1. orthorhombic Gd₆FeCuCd in Immm: r2SCAN magnetic moment per atom 5.2 μB/atom
2. orthorhombic TaVMo₂B₄ in Amm2: r2SCAN density 9.48 g/cm³, decomposition energy ΔE_d (compound minus competing phases) 12 meV per atom, cohesive energy 6.79 eV per atom, N(E_F) 0.44 per eV per atom
3. triclinic RbAuBr₃Cl in P1̄: r2SCAN+rVV10 volume 31 Å³ per atom
4. monoclinic KNaTiO₃ in C2/c: r2SCAN shear modulus 30.6 GPa, elastic modulus (E) 80 GPa